First-principles data

With TPSS, we obtain for bismuth(III) arsenate [I-4, no. 82] a ΔE_f of -1.19 eV per atom. When BiAsO4 (phase not stated) is measured, the formation enthalpy is -795.21 kJ/mol (298.15 K).
Calculations on LaAu3InAl [P2/m, no. 10] with PBEsol (remark: doubtful: it includes the strain energy of another functional's geometry) yield a ΔE_f of -0.60 eV per atom.